DFT results

With r2SCAN+rVV10 on rescaled r2SCAN geometries, we obtain for one I atom captured by the Ti monovacancy in tetragonal TiAlN₂ (#141) (remark: not checked against measurements; the small cell strains the interstitial, raising its energy; the lone vacancy reconstructs, with one Al atom moved from its own site to a site of Ti) a log10 of the vacancy concentration per host atom required to trap 50% of the I at 100 °C of -58.3, a log10 of the vacancy concentration per host atom required to trap 50% of the I at 400 °C of -32.3 and a log10 of the vacancy concentration per host atom required to trap 50% of the I at 800 °C of -20.2.